DFT results

Al3GaTe10 in Cm; rev-vdW-DF2; volume 32.3 Å³/atom
La2HfZrPt2 in Ibam, (001) facet, thickness t = 4.7 Å; HSE; work function 2.71 eV
Nb4V2C3, film with its surfaces parallel to the (10-10) planes, ~9 Å slab cut parallel to {11-20} of the hexagonal parent structure, with Hf occupying the outermost Nb sites; GGA-PBEsol; density of states within about 0.2 eV of the Fermi level 0.699 states/eV per atom
MnB2GeO6 in R-3, Sn-for-B substitution (Sn_B), substituted fraction x = 1/8; r²SCAN; substitution energy 6.92 eV
H6Cu3NiO6Cl2 in R-3m, neutral interstitial O (O_i), supercell of 36 atoms; r2SCAN50; theoretical widest gap near the Fermi level 8.552 eV; theoretical gap between filled and empty levels 8.552 eV; net spin moment of the cell 10 μB; largest spin moment on one atom 1.840 μB
Ba3SrNb2O9 in P-3m1, Lu substituting for Ba (12-fold site), 1 in 9; r2SCAN+D3(BJ)-ATM; net spin moment of the cell 1 μB; largest spin moment on one atom 0.083 μB
ScRu2Ge2 in I4/mmm; BEEF-vdW; density of states within about 0.4 eV of the Fermi level 0.561 states/eV per atom
Mg2ScSn3 in Cmmm; LDA; lowest optical phonon at the zone centre (negative if imaginary) 77.52 cm⁻¹
Ru2NiCu5 in P3m1, (11-20) surface, 5.1 Å film; HSE; density of states within about 0.2 eV of the Fermi level 0.420 states/eV per atom
CrPO5, S-for-P substitution (S_P) in a sheet, substituted fraction x = 1/4; r2SCAN+rVV10; net spin moment of the cell 5 μB; largest spin moment on one atom 1.062 μB
BaTiO3 in Amm2, Au-for-Ti substitution (Au_Ti), substituted fraction x = 1/6; LDA+U (remark: doubtful: the moment doesn't fit the electron count, so bands are partly filled on this k-mesh); net spin moment of the cell 0.777 μB; largest spin moment on one atom 0.275 μB
Hf2FeIr2CuGa2 in P-4m2, Zr-for-Hf substitution (Zr_Hf), Zr doping level: 12.5%; GGA-PBEsol; density of states within about 0.4 eV of the Fermi level 0.468 states/eV per atom; spin polarisation near the Fermi level 20.56 %; net spin moment of the cell 1.739 μB; largest spin moment on one atom 0.576 μB
Cd3Zn2SeTe4 in F222, Sb-for-Te substitution (Sb_Te) (next to 2 Cd and 2 Zn), substituted fraction x = 1/12; HSE (remark: doubtful: it includes the strain energy of another functional's geometry); substitution energy 2.01 eV
Sc5MoN6 in C2/m, P-for-N substitution (P_N) (site 2 of 2), substituted fraction x = 1/18; GGA-PBEsol; substitution energy 3.45 eV
Ti4BN2 in Cmcm, Se substituting for B, 1 in 6; r²SCAN; lattice constant a 3.078 Å; lattice constant b 9.915 Å; lattice constant c 10.26 Å; mean distance from the doped site to its 6 nearest neighbours 2.461 Å; change in volume per atom 1.903 %
Zr4PtZn in C2/m, (100) facet, thickness t = 5.4 Å; r²SCAN; density of states within about 0.2 eV of the Fermi level 1.279 states/eV per atom
Cs3IrO4 in I4/mmm, N-for-O substitution (N_O), substituted fraction x = 1/16; GGA-PBEsol (remark: doubtful); theoretical widest gap near the Fermi level 0.451 eV
laurionite-type BaHOCl; TASK; theoretical band gap 7.11 eV
Ba4CaAl5Sn in P-6m2, neutral Ba vacancy (V_Ba) (14-fold site), supercell of 33 atoms; r²SCAN; density of states within about 0.4 eV of the Fermi level 0.425 states/eV per atom
zircon-type ScVO4 in I41/amd, Nb substituting for Sc, 1 in 6; r²SCAN; lattice constant a 6.754 Å; lattice constant c 6.125 Å; mean distance from the doped site to its 8 nearest neighbours 2.158 Å; change in volume per atom -0.658 %
Au4Ag4Sn in I4/mmm; OFR2 (remark: doubtful); density of states within about 0.2 eV of the Fermi level 0.244 states/eV per atom
Ge2OF4 in Cc, neutral F vacancy (V_F) (site 1 of 4), supercell of 28 atoms; r²SCAN; net spin moment of the cell 1 μB
Fe3Pt4Cu in P4/mmm; GGA-PBEsol; density of states within about 0.4 eV of the Fermi level 0.774 states/eV per atom; spin polarisation near the Fermi level -19.23 %; largest spin moment on one atom 2.889 μB
LaLuO3 in P63/mmc, (11-20) surface, 3.8 Å film; HSE; ionization energy 5.82 eV